Crystal; Case; Functional; Remark; Result
W(110) (clean surface); "trichloro(cyclopentadienyl)hafnium adsorbed on a full inhibitor layer of (dimethylamino)trimethylsilane (bound by SiMe3(NMe2) → SiC5H14N* + ½ H2; 2.0 per nm²), 1.48 nm² cell"; r²SCAN+rVV10; -; "shortest distance from the molecule's Cl to an inhibitor's H 2.84 Å; z-position of the precursor Hf relative to the top heavy atom of the undisturbed layer 2.4 Å; adsorbate net charge from Bader analysis -0.01 e"
non-crystalline RuO2 skin on Ru(0001) carrying 3.8 OH groups per nm² (native oxide of ruthenium, modelled); "MoCl5 adsorbed on a full inhibitor layer of aniline (bound by aniline + OH* → C6H6N* + H2O; 3.8 per nm²), 1.57 nm² cell"; r²SCAN+rVV10; "one patch of a glass that a learned potential made; the adsorbed precursor is ionized, so this holds only at about one per cell"; "shortest distance from the molecule's Cl to an inhibitor's H 2.58 Å; z-position of the precursor Mo relative to the top heavy atom of the undisturbed layer 1.3 Å; adsorbate net charge from Bader analysis -0.61 e"
Mo(110) (clean surface); "MoCl5 adsorbed on a full inhibitor layer of octylphosphonic acid (bound by OctPO3H2 → PC8H18O3* + ½ H2; 5.9 per nm²), less one molecule per cell,, 1.54 nm² cell"; r²SCAN+rVV10; "the adsorbed precursor is ionized, so this holds only at about one per cell; the reference layer relaxed to a lower form"; "shortest distance from the molecule's Cl to an inhibitor's H 2.57 Å; z-position of the precursor Mo relative to the top heavy atom of the undisturbed layer 1.5 Å; adsorbate net charge from Bader analysis -0.54 e"
Pt(111) (clean surface); "MoCl5 adsorbed on a full inhibitor layer of pyridine (bound by pyridine → C5H4N* + ½ H2; 4.2 per nm²), 1.67 nm² cell"; r²SCAN+rVV10; the adsorbed precursor is ionized, so this holds only at about one per cell; "shortest distance from the molecule's Cl to an inhibitor's H 2.49 Å; z-position of the precursor Mo relative to the top heavy atom of the undisturbed layer 2.3 Å; adsorbate net charge from Bader analysis -0.90 e"
a-Al2O3 with a surface OH coverage of 7.2 per nm²; "MoCl5 adsorbed on a full inhibitor layer of FC6H4NH2 (bound by FC6H4NH2 + OH* → C6H5NF* + H2O; 3.6 per nm²), 1.11 nm² cell"; r²SCAN+rVV10; "one patch of a glass that a learned potential made; the adsorbed precursor is ionized, so this holds only at about one per cell; the slab has a lower form"; "shortest distance from the molecule's Cl to an inhibitor's H 2.48 Å; nearest-neighbor distance from the molecule's Cl to surface H 2.31 Å; z-position of the precursor Mo relative to the top heavy atom of the undisturbed layer -2.9 Å; adsorbate net charge from Bader analysis -0.83 e"
wurtzite ZnO(0001) surface hydroxylated with 5.6 OH/nm² at bridging sites; "HfCl4 adsorbed on a full inhibitor layer of aniline (bound by aniline + OH* → C6H6N* + H2O; 4.9 per nm²), less one molecule per cell,, 1.44 nm² cell"; r²SCAN+rVV10; the polar slab has an unscreened field; "shortest distance from the molecule's Cl to an inhibitor's H 2.86 Å; z-position of the precursor Hf relative to the top heavy atom of the undisturbed layer 1.3 Å; adsorbate net charge from Bader analysis 0.00 e"
a-SiO2 with a surface OH coverage of 4.1 per nm²; "MoCl5 adsorbed on a full inhibitor layer of (dimethylamino)dimethyl(octyl)silane (bound by SiMe2(nOct)(NMe2) + H* → SiC10H23* + C2H7N; 2.8 per nm²), less one molecule per cell,, 1.45 nm² cell"; r²SCAN+rVV10; "a better pose may have been missed; one patch of a glass that a learned potential made; the reference layer relaxed to a lower form; the slab has a lower form"; "shortest distance from the molecule's Cl to an inhibitor's H 2.75 Å; z-position of the precursor Mo relative to the top heavy atom of the undisturbed layer -2.1 Å; adsorbate net charge from Bader analysis -0.04 e"
Cu2O(100) slab with 5.6 bridge-bonded OH per nm² (native Cu oxide model); "MoCl5 adsorbed on a full inhibitor layer of acetylacetone (enol) (bound by Hacac + OH* → C5H7O2* + H2O; 2.8 per nm²), 1.43 nm² cell"; r²SCAN+rVV10; the adsorbed precursor is ionized, so this holds only at about one per cell; "shortest distance from the molecule's Cl to an inhibitor's H 2.56 Å; z-position of the precursor Mo relative to the top heavy atom of the undisturbed layer 2.4 Å; adsorbate net charge from Bader analysis -0.86 e"
bare cubic TaN(100), distorted; "MoCl5 adsorbed on a full inhibitor layer of butylphosphonic acid (bound by BuPO3H2 → PC4H10O3* + ½ H2; 5.2 per nm²), less one molecule per cell,, 1.54 nm² cell"; r²SCAN+rVV10; "the adsorbed precursor is ionized, so this holds only at about one per cell; the ideal slab's distortion is peculiar to this cell; the reference layer relaxed to a lower form"; "shortest distance from the molecule's Cl to an inhibitor's H 2.67 Å; z-position of the precursor Mo relative to the top heavy atom of the undisturbed layer -0.1 Å; adsorbate net charge from Bader analysis -0.88 e"
Co(0001) (clean surface); "MoCl5 adsorbed on a full inhibitor layer of ethanol (bound by EtOH → C2H5O* + ½ H2; 5.4 per nm²), 1.47 nm² cell"; r²SCAN+rVV10; "it binds more strongly between the inhibitors; the adsorbed precursor is ionized, so this holds only at about one per cell"; "shortest distance from the molecule's Cl to an inhibitor's H 2.73 Å; z-position of the precursor Mo relative to the top heavy atom of the undisturbed layer 2.9 Å; adsorbate net charge from Bader analysis -0.82 e"